Computed values

## ScAl₂Ge (No. 139)
r²SCAN results
product of λ and the phonons' mean square energy: 173 meV²
logarithmic mean energy of the phonons that couple in r2SCAN, with any correction for spin-orbit coupling: 17.9 meV

## Sr₂Ni₃ (No. 64)
r²SCAN results
product of λ and the phonons' mean square energy: 36 meV²
logarithmic mean energy of the phonons that couple in r2SCAN, with any correction for spin-orbit coupling: 13.6 meV

## Ta6Zn7 (R-3m)
r²SCAN results
product of λ and the phonons' mean square energy: 79 meV²
logarithmic mean energy of the phonons that couple in r2SCAN: 15.8 meV

## BiPt₂Te₃ (No. 164)
Eliashberg theory (on r2SCAN's linear response, with PBEsol's spin-orbit correction) results
product of λ and the phonons' mean square energy: 58.1 meV²
logarithmic mean energy of the phonons that couple in r2SCAN, with any correction for spin-orbit coupling: 9.8 meV

## Ba₂PdCu (No. 160)
r²SCAN results
product of λ and the phonons' mean square energy: 28.6 meV²
logarithmic mean energy of the phonons that couple in r2SCAN: 7.8 meV

## YCu₆In₆ (No. 71)
r²SCAN results
product of λ and the phonons' mean square energy: 45.2 meV²
logarithmic mean energy of the phonons that couple in r2SCAN, with any correction for spin-orbit coupling: 12.3 meV

## MoAlB MAB phase (No. 63)
r²SCAN results
product of λ and the phonons' mean square energy: 382 meV²
logarithmic mean energy of the phonons that couple in r2SCAN, with any correction for spin-orbit coupling: 31.7 meV

## La2PbSi2 (Cmmm)
Eliashberg theory (on r2SCAN's linear response, with PBEsol's spin-orbit correction) results
product of λ and the phonons' mean square energy: 146 meV²
logarithmic mean energy of the phonons that couple in r2SCAN, with any correction for spin-orbit coupling: 10.5 meV

## Au2ZnAl2 (Pmmn)
Eliashberg theory (on r2SCAN's linear response, with PBEsol's spin-orbit correction) results
product of λ and the phonons' mean square energy: 148.3 meV²
logarithmic mean energy of the phonons that couple in r2SCAN, with any correction for spin-orbit coupling: 10.4 meV

## Sc₄SiSe₃ (No. 139)
r²SCAN results
product of λ and the phonons' mean square energy: 161 meV²
logarithmic mean energy of the phonons that couple in r2SCAN, with any correction for spin-orbit coupling: 21.2 meV

## YPt₇Ge₂ (No. 139)
r²SCAN results
product of λ and the phonons' mean square energy: 38.5 meV²
logarithmic mean energy of the phonons that couple in r2SCAN: 11.8 meV

## Sr3In2Ge (Cmcm)
r²SCAN results
product of λ and the phonons' mean square energy: 30.4 meV²
logarithmic mean energy of the phonons that couple in r2SCAN, with any correction for spin-orbit coupling: 8.5 meV

## La₂Sn₅ (No. 65)
Eliashberg theory (on r2SCAN's linear response, with PBEsol's spin-orbit correction) results
product of λ and the phonons' mean square energy: 45.4 meV²
logarithmic mean energy of the phonons that couple in r2SCAN, with any correction for spin-orbit coupling: 7.7 meV

## TiIn₃ (No. 139)
r²SCAN results
product of λ and the phonons' mean square energy: 55.4 meV²
logarithmic mean energy of the phonons that couple in r2SCAN, with any correction for spin-orbit coupling: 13.4 meV

## Th2Pt3Al5 (Cmc21)
r²SCAN results
product of λ and the phonons' mean square energy: 115 meV²
logarithmic mean energy of the phonons that couple in r2SCAN: 12.3 meV

## ThPtGa (P-62m)
r²SCAN results
product of λ and the phonons' mean square energy: 42.1 meV²
logarithmic mean energy of the phonons that couple in r2SCAN: 9.3 meV